Mg4CuAu3Sn4 in P-43m
functional: PET-MAD-S 1.6 (machine-learned potential)
shear modulus (Hill average): 35.01 GPa
Young's modulus (Hill average): 90.06 GPa
highest zone-centre vibration of the computed cell: 248.8 cm⁻¹
energy of mixing from MgCuSn and MgAuSn in the F-43m structure: 1.412 meV/atom
Poisson's ratio (Hill average): 0.286
longitudinal speed of sound in a polycrystal: 3.859 km/s

WCu₅ in P6₃22
functional: PET-OMat-S (machine-learned potential)
shear modulus (Hill average): 46.22 GPa
Young's modulus (Hill average): 126.8 GPa
elastic constant C11: 254.0 GPa
elastic constant C12: 140.5 GPa
elastic constant C13: 108.7 GPa
elastic constant C33: 252.8 GPa

Hf₃ZrAl₄N₈ in P3̄m1
functional: PET-OMat-S (machine-learned potential)
shear modulus (Hill average): 159.6 GPa
Young's modulus (Hill average): 390.1 GPa
elastic constant C11: 484.1 GPa
elastic constant C12: 103.4 GPa
elastic constant C13: 62.85 GPa
elastic constant C33: 693.0 GPa

NiAgCu₂ in P4mm
functional: EAM (force field)
remark: doubtful: it relaxed to a cell whose proportions differ from the given one's by over 8%
shear modulus (Hill average): 29.16 GPa
Young's modulus (Hill average): 80.56 GPa
elastic constant C11: 150.2 GPa
elastic constant C12: 71.74 GPa
elastic constant C13: 111.9 GPa
elastic constant C33: 143.1 GPa